First-principles data

LaF3 (bulk) (P-3c1), etch reaction LaF3(s) + 3 CH3COOH(g) → La(CH3COO)3(g) + 3 HF(g) by HSE06-D3(BJ)//r2SCAN+rVV10 (remark: only r2SCAN+rVV10 has a lab check's verdict) → overall ΔE per removed atom 4.04 eV
amorphous In-Ga-Zn-O (In:Ga:Zn = 4:1:1), In atom (bonded to 6 O; 3.32 Å from the defect) at an O vacancy (charge +2; the missing O was bonded to 3 In and 1 Ga; nearest metals Ga at 2.1 Å, In at 2.5 Å, In at 2.5 Å, In at 2.6 Å and Zn at 2.8 Å) by LAK on r2SCAN geometries (remark: such values missed their lab check, which had only other elements; a learned potential made the glass) → ¹¹⁵In nuclear quadrupole coupling constant (C_Q) -240 MHz
the first transition state in the aqueous cleavage of the Si-N bond of Si(NHSiH3)(OH)2-NHSiH3 (a cluster model of silicon nitride) by H3PO4, 3 further explicit waters, etchant at 1 mol/L, associative path; at this point: Si-O forms by ωB97M-V/SMD//B3LYP-D4 → Wiberg bond order between the central Si and the leaving N 0.52, intrinsic atomic orbital partial charge on the central silicon atom 1.85 e, IAO-derived partial atomic charge on the N being displaced -0.94 e, Wiberg index of the developing Si···O bond 0.09
HF-assisted hydrolysis of the Si–F bond in Si(OSiH3)2(OH)–F (a cluster model of fluorinated SiO2) in aqueous solution, 3 extra explicit H2O, [etchant] = 1 M, associative alternative to the lowest pathway found by ωB97M-V/C-PCM//B3LYP-D4 (remark: this method missed its lab check) → Gibbs energy of activation at 25 °C taken as the largest increase from the reactants or any preceding minimum 92.2 kJ/mol
substrate-free ZrO2 film 3 cation layers thick, cut parallel to the (100) plane of the antipolar Pbca crystal, pristine surface, indexed using lattice parameters 10.1, 5.3 and 5.1 Å by LDA on r2SCAN+rVV10 geometries (remark: not checked against measurements; it may have no barrier to the lower form; only metastable) → surface energy γ (mean of both faces) 2.27 J/m^2, total energy relative to the bulk m-phase (P21/c) 1288.2 meV per cation, size of the vacuum-level shift from one face to the other 0.32 eV
a 2-atom Ir cluster on bare Si(100), with buckled dimers (p(2×2)), lowest form found, including any reaction with the surface by HSE06+D3(BJ)//r2SCAN+rVV10 (remark: the same calculation in r2SCAN+rVV10 missed its lab check; may include a change of the surface itself; an atom lies within the surface; it reacts with the surface, and a lower structure may well be missing; the program warned about an electronic state) → per-atom atomisation energy of the adsorbed cluster into gas-phase atoms, leaving the clean slab 6.49 eV
NiSi(010) (clean surface, Pnma indexing, b = shortest axis), intact adsorbed EtOH, areal coverage of 0.89 per square nanometer by r2SCAN on r2SCAN+rVV10 geometries (remark: the thin slab distorts; the surface is metastable, as it has a lower form) → work function Φ of the adsorbate/substrate system 3.92 eV
(110)-oriented rutile TiO2 whose chlorinated surface holds 2.6 terminal and 2.6 bridging Cl ligands per square nanometre, etch step *TiCl + HCl(g) → *TiCl-Cl + H (on 1 O) (HCl splitting its H-Cl bond), 1.15 nm² supercell by r2SCAN+rVV10 (remark: not checked against measurements; a higher saddle may lie on the way; includes the strain of a crowded layer; sensitive to the slab's thickness; the saddle covers only a later part of the step) → forward activation barrier starting from the adsorbed reactant 0.11 eV, transition-state energy relative to the separated reactants -0.57 eV, overall barrier height, max(Ej − Ei) for state j after state i 0.11 eV
monoclinic ZnGaInO4 (P2/m), N_O, cation-ordered structure, O site coordinated by 2 Ga + 2 Zn (mean distance 2.03 Å), total magnetic moment 1 μB for q = 0 and 0 μB for q = -1 by HISS (remark: this method missed its lab check) → acceptor level (0/−) above Ev 2.80 eV, acceptor level (0/−) below Ec 1.25 eV
amorphous indium-gallium oxide (1:1 In:Ga), In atom (neighbours O at 2.03, 2.05, 2.13 and 2.17 Å; nearest metal Ga at 3.29 Å; 4.56 Å from the defect) at an O vacancy holding two H (charge +1; as H2; the missing O was bonded to 3 Ga; nearest metals Ga at 1.8 Å, Ga at 2.2 Å, Ga at 2.3 Å, Ga at 3.3 Å and In at 3.4 Å) by HSE06 on r2SCAN geometries (remark: not checked against measurements; a learned potential made the glass; it may ionize in a larger cell; this method's Ga and In couplings were 30 to 70% too small in two measured radicals; the isotropic part lacks core polarization; this form is never the stable one in HSE06) → A_iso(¹¹⁵In) 49.1 MHz, smallest-magnitude principal value of the ¹¹⁵In hyperfine tensor 48.3 MHz, middle eigenvalue of the In-115 hyperfine matrix (ordered by magnitude) 48.4 MHz, largest-magnitude eigenvalue of the In-115 hyperfine matrix 50.5 MHz
gaseous toluene, C atom (bonded to H and 2 C; the highest in binding energy of 3 such; one of 2 alike), molecule in isolation by PBEsol ΔSCF on r2SCAN+rVV10 geometries → C 1s binding energy (referenced to the vacuum level, calibrated to one measured line) 290.23 eV, C 1s CLS relative to C coordinated to 4 H in an isolated CH4 molecule -0.61 eV
surface reaction CH2NH2* → CH2NH* + H* on the Al-terminated γ-TiAl(110) surface by r2SCAN+rVV10//rev-vdW-DF2 (remark: not checked against measurements; the slab's lower magnetic state isn't used) → energy of reaction with all species adsorbed separately -0.42 eV
α-cristobalite SiO2(101) with 4.9 single silanols per nm², reaction O-AlMe(OiPr)* + O3 → O-Al(OiPr)(CH2-OOOH)* (oxidant's insertion; following O-H* + AlMe2(OiPr) → O-AlMe(OiPr)* + CH4; the grafted Al is bonded to one O and one OH of the surface), 1.63 nm² cell by RPBE//r2SCAN+rVV10 (remark: not checked against measurements) → ΔE_ads before reaction (negative if bound) 0.08 eV, reaction energy from separated reactants to product -1.02 eV, energy of reaction from isolated reactants to product, at the best site identified -1.37 eV
clean TiN(100), reaction [C2H5O]* + MoCl5 → Cl* + [C2H5O]MoCl4 at a full inhibitor layer of ethanol (bound by EtOH → C2H5O* + ½ H2; 6.7 per nm²), surface cell area 1.78 nm² by r2SCAN+rVV10 (remark: not checked against measurements; the separated products may be too high) → E(separated products) − E(separated reactants) -0.59 eV
one Cl atom replacing one O atom in amorphous In-Zn oxide (In:Zn atomic ratio 1:2), mean across sites by HSE06 (remark: a learned potential made the glass; not checked against measurements; the sites that gave a value needn't be typical) → ΔE_rxn of O vacancy filling (½Cl2 reference, charge 0 → +1, EF = EC, negative when favored) -1.66 eV, ΔE_rxn of O vacancy filling (½Cl2 reference, charge +2 → +1, EF = EC, negative when favored) -1.62 eV
the reaction (CH3)3CNH2* → (CH3)3CNH* + H* on Al-terminated Al3Ta(110) by rev-vdW-DF2 (remark: not checked against measurements) → energy of reaction with all species adsorbed separately -0.11 eV